Calculated properties

Formula; Space group; Case; Method; Remark; Result
IrSb2; Pa-3; -; r²SCAN, harmonic; -; "min. optical phonon freq. at Γ (DFT-r2SCAN, neg. if imag.) 63 cm^-1; highest Γ-point phonon frequency without LO-TO splitting (r2SCAN) 173 cm^-1; lowest phonon frequency at cell-doubling wave vectors from r2SCAN (negative values denote imaginary modes) 37 cm^-1; r2SCAN most negative phonon frequency (0 if no imaginary modes) 0 cm^-1; highest phonon frequency calculated with r2SCAN 173 cm^-1; mean phonon wavenumber at the r²SCAN level 124 cm^-1"
caesium trivanadate; P21/m; -; r2SCAN meta-GGA; -; magnetization M 0.00 μ_B/atom
Mn2Co3Si; P-3m1; -; r2SCAN meta-GGA; -; "surface energy weighted by Wulff facet area fractions 2.496 J m⁻²; flatness of the equilibrium crystal shape 1.02; elongation of the equilibrium morphology 1; sphericity of the Wulff shape 0.96; formation energy at a particle size of 5 nm -0.150 eV/atom"
aluminium monosulfide; R3m; -; r2SCAN meta-GGA; -; average volume per atom 22.7 Å^3/atom
ScKS2 (10-14); R-3m; -; r²SCAN+rVV10; -; surface energy 0.50 J m⁻²
Ga4Sr3O9; P-1; -; DD-RSH-CAM with spin-orbit coupling; -; calculated band gap 6.65 eV
Zn2ZrGe2 (151); Cmcm; -; RPBE; on (151), C next to Zn, O to Zr; "dissociative adsorption barrier of gas-phase CO2 (RPBE) 0.63 eV; dissociative chemisorption energy of CO2 with fragments on neighbouring sites at the RPBE level 0.38 eV; E_TS for CO2 dissociation in RPBE 0.63 eV"
monoclinic Li2ZrO3; C2/c; -; a fit to the RPA's screening (on r²SCAN's bands); -; range-separation parameter μ 1.41 Å⁻¹
PdNbGe; Pnma; -; r²SCAN+rVV10; -; "crystallographic density D_x 9.58 g/cm3; decomposition energy (negative if stable) 11 meV/atom; cohesive energy per atom 5.63 eV/atom; D(E_F) 0.56 per eV per atom"
Y2OBr2; R-3m; -; vdW-DF3-opt2; -; average volume per atom 21.9 Å^3/atom
ScBiTe3; R3m; neutral bismuth vacancy (V_Bi), under bismuth-rich conditions; r²SCAN+rVV10; -; formation energy E_f 1.41 eV
AlCuPt3; Cmcm; -; r2SCAN meta-GGA; -; magnetization M 0.00 μ_B/atom
GaNi16Ca2 (0001); R3m; -; r2SCAN meta-GGA; -; surface energy 1.86 J m⁻²
MnTl2GeTe4; I-42m; -; r²SCAN+rVV10; -; "shear modulus 14 GPa; modulus of elasticity in tension 36 GPa"
HfMgB4; P6/mmm; -; r2SCAN meta-GGA; -; magnetization M 0.00 μ_B/atom
CuPt2Ti; I4/mmm; -; RPA on RPBE's orbitals, for r²SCAN+rVV10's lowest face; -; γ_RPA 2.26 J m⁻²
CrCuTeO6 (110); Pnn2; -; r²SCAN+U; -; surface energy 0.74 J m⁻²
TaAlSrO5; C2/c; -; the study of doping limits (r²SCAN, against HSE06's band edges); -; "E_C − E_F at the n-type doping limit 0.46 eV; p-type dopability limit above the valence band edge 1.76 eV"
Y3FeGe3; C2/m; -; r2SCAN meta-GGA; -; formation energy of the most stable exchange antisite pair 1.60 eV
Ti7GaF24; P-1; -; r²SCAN+U; -; formation energy from the elements -3.59 eV/atom
K4TeO5; I4; -; r2SCAN meta-GGA; -; average volume per atom 17.8 Å^3/atom
Mo8Ga41; R-3; interstitial S; r2SCAN meta-GGA; -; "volume change on inserting one S atom 22.3 Å³; M_tot(host cell + one S atom) − M_tot(host cell) 0.00 μ_B"
NiS2O6F2; R-3; -; r²SCAN+U+rVV10; -; interlayer slip barrier per unit area 5.07 meV/Å^2
scandium disilicide (021); Cmcm; -; r2SCAN meta-GGA; -; surface energy 1.20 J m⁻²
Ga16Te8Se31S; Cm; (100) surface; r2SCAN meta-GGA; -; surface energy 0.24 J m⁻²
Ruddlesden-Popper Mn3Ca4O10 (001); -; -; r²SCAN+U; -; NH3 adsorption energy at a metal or metalloid cation site -0.65 eV
Hf2ZrGeO8; I-42m; -; HSE06 hybrid DFT; -; calculated band gap 6.01 eV
Al2AsSe; P4/mmm; -; r2SCAN meta-GGA; -; "shear modulus 53 GPa; modulus of elasticity in tension 132 GPa"
pyrite-type zinc diselenide; -; -; r²SCAN+rVV10; -; "Debye average elastic wave velocity (v_m) 2.60 km/s; maximum sound velocity over all directions 4.65 km/s; minimum sound velocity over all directions 1.88 km/s; Z_ac (polycrystalline) 26.2 MRayl; amorphous limit of the lattice thermal conductivity at 300 K from the Cahill model 0.63 W m⁻¹ K⁻¹"
ZnCu2SiSeS3; Pc; -; HSE06 hybrid DFT; -; calculated band gap 2.79 eV
MoZrN (100); P4/nmm; slab: large; the study of adsorption in BEEF-vdW (on RPBE's structures); -; BEEF-vdW error estimate for E_ads(O) 0.26 eV
Ni9Mg2Ca (02-21); R-3m; -; r2SCAN meta-GGA; on (02−21), C next to Ca and Ni, O to Ca, Mg and Ni; E_FS(CO2 dissociation, adjacent fragments, r²SCAN) -2.13 eV